First-principles data

Ti on nitride planes Al·Al·Al·Ga·Al·Al·Al on GaN at −2.15% strain, In in channel plane 2
functional: DFT-PBEsol
remark: planes in order from the GaN
sheet density: 19.4 10¹²/cm²
mean barrier height: 1.37 eV
least buckling of a nitride plane: 0.60 Å
depth of the electron gas: 3.62 Å

B2 AlIr, (110) surface
functional: DFT-PBE
surface energy: 1.8 J/m²